Computed values

one Cd atom on a free-standing octahedral (1T) TiS$_2$ monolayer missing one S atom from the upper face and a nearest S atom from the lower face by RPBE on r²SCAN+rVV10 geometries (remark: the same calculation in r2SCAN+rVV10 missed its lab check; the empty opening is metastable) => E$_b$ at the lowest-energy site, relative to the free atom (positive = bound) 0.23 eV, E$_{TS}$ − E$_{free}$ atom for penetration through the sheet 1.75 eV, energy change from an adatom on the pristine sheet to the most stable site -0.37 eV, E$_{TS}$ for penetration vs. adatom on the pristine sheet 1.62 eV
Sc adatom on free-standing O-doped 1H-MoSe$_2$ monolayer (one upper-face Se replaced by O) by rev-vdW-DF2 on r²SCAN+rVV10 geometries (remark: the same calculation in r2SCAN+rVV10 missed its lab check) => E$_b$ at the lowest-energy site, relative to the free atom (positive = bound) 3.52 eV, E$_{TS}$ − E$_{free}$ atom for penetration through the sheet -0.76 eV, energy change from an adatom on the pristine sheet to the most stable site -1.64 eV, E$_{TS}$ for penetration vs. adatom on the pristine sheet 1.12 eV
Ru (space group P63/mmc), Si-Si pair (Si on Ru's site), 96-site supercell, 2.84 Å apart, on lattice sites 2.65 Å apart, sharing 4 host neighbours by PBEsol on rescaled r²SCAN geometries (remark: the same calculation in r2SCAN missed its lab check on indium's pairs in Cu and Ag; the interaction reaches far, so further shells and periodic images may matter; may not be converged with the k-mesh) => pair binding energy (positive when binding is favorable) 0.014 eV
Mo (space group Im-3m), Ti-B pair (Ti on Mo's site and interstitial B), 108-site supercell by PBEsol on rescaled r²SCAN geometries (remark: not checked against measurements; the interaction reaches far, so further shells and periodic images may matter) => E$_b$ of the most stable configuration found (E$_b$ > 0 for attraction) 0.084 eV
Cu (space group Fm-3m), Ir-N pair (Ir on Cu's site and interstitial N), 108-site supercell by RPBE on rescaled r²SCAN geometries (remark: not checked against measurements; may not be converged with the k-mesh) => E$_b$ of the most stable configuration found (E$_b$ > 0 for attraction) 0.054 eV
one Br atom on free-standing monolayer h-BN with a four-atom hole (one N and its three neighbours) whose 6 rim atoms each carry one H by RPBE-D3(0) on r²SCAN+rVV10 geometries (remark: barely checked against measurements) => E$_b$ (most stable site, vs. free atom, positive when bound) 0.71 eV, E$_{ads}$(½ Br$_2$) at the deepest site 0.41 eV, deepest-site energy with respect to the adsorbed atom on the undefected layer -0.23 eV
AlRu (space group Pm-3m, cubic), pair of carbon and nitrogen interstitials, structure type: CsCl, supercell size: 108 sites by PBEsol on rescaled r²SCAN geometries (remark: not checked against measurements) => E$_b$ of the most stable configuration found (E$_b$ > 0 for attraction) 0.000 eV
one Mn atom on free-standing pristine monolayer 1H-WSe2, at 4% biaxial tension by RPBE on r²SCAN+rVV10 geometries (remark: the same calculation in r2SCAN+rVV10 missed its lab check) => E$_b$ at the lowest-energy site, relative to the free atom (positive = bound) 0.93 eV, E$_{TS}$ − E$_{free}$ atom for penetration through the sheet 0.43 eV
one yttrium atom on an unsupported 1H-MoSe$_2$ monolayer with two neighbouring columns of selenium removed by HSE06+rVV10 on r²SCAN+rVV10 geometries (remark: the same calculation in r2SCAN+rVV10 missed its lab check) => E$_b$ at the lowest-energy site, relative to the free atom (positive = bound) 6.52 eV, energy change from an adatom on the pristine sheet to the most stable site -4.44 eV
one Cr atom on free-standing single-layer 1H-MoS$_2$ with 2 S vacancies at nearest separation across the two faces, at +6% (tensile) biaxial strain by rev-vdW-DF2 on r²SCAN+rVV10 geometries (remark: the same calculation in r2SCAN+rVV10 missed its lab check) => E$_b$ at the lowest-energy site, relative to the free atom (positive = bound) 3.48 eV, E$_{TS}$ − E$_{free}$ atom for penetration through the sheet -2.29 eV, energy change from an adatom on the pristine sheet to the most stable site -1.42 eV, E$_{TS}$ for penetration vs. adatom on the pristine sheet -0.22 eV
one O atom on free-standing graphene with a four-atom hole (one C and its three neighbours) by RPBE-D3(0) on r²SCAN+rVV10 geometries (remark: barely checked against measurements; a lower site may be missing) => E$_b$ (most stable site, vs. free atom, positive when bound) 6.73 eV, E$_{ads}$(½ O$_2$) at the deepest site -3.85 eV, deepest-site energy with respect to the adsorbed atom on the undefected layer -4.91 eV
one lead atom on an unsupported 1T-phase PtS$_2$ monolayer with one sulfur vacancy on the upper side by RPBE on r²SCAN+rVV10 geometries (remark: the same calculation in r2SCAN+rVV10 missed its lab check) => E$_b$ at the lowest-energy site, relative to the free atom (positive = bound) 2.59 eV, energy change from an adatom on the pristine sheet to the most stable site -1.54 eV
one Ta atom on free-standing pristine monolayer 1H-WSe2, at 6% biaxial tension by rev-vdW-DF2 on r²SCAN+rVV10 geometries (remark: the same calculation in r2SCAN+rVV10 missed its lab check) => E$_b$ at the lowest-energy site, relative to the free atom (positive = bound) 6.74 eV, E$_{TS}$ − E$_{free}$ atom for penetration through the sheet -2.15 eV
single Ta atom on freestanding pristine monolayer 1T-SnS$_2$ by rev-vdW-DF2 on r²SCAN+rVV10 geometries (remark: the same calculation in r2SCAN+rVV10 missed its lab check; a lower state that displaces an atom of the sheet isn't counted) => E$_b$ at the lowest-energy site, relative to the free atom (positive = bound) 7.42 eV
Co (space group Fm-3m, cubic), interstitial H paired with Mn substituting for Co, supercell of 108 sites, pair distance 3.95 Å, 1 shared host neighbour, H with 6 neighbouring Co by PBEsol on rescaled r²SCAN geometries (remark: not checked against measurements) => pair binding energy (positive when binding is favorable) -0.003 eV
one H atom on free-standing graphene with a six-atom hole (one ring) whose 6 rim atoms each carry one H by RPBE-D3(0) on r²SCAN+rVV10 geometries (remark: barely checked against measurements) => E$_b$ (most stable site, vs. free atom, positive when bound) 1.93 eV, E$_{ads}$(½ H$_2$) at the deepest site 0.36 eV, deepest-site energy with respect to the adsorbed atom on the undefected layer -1.10 eV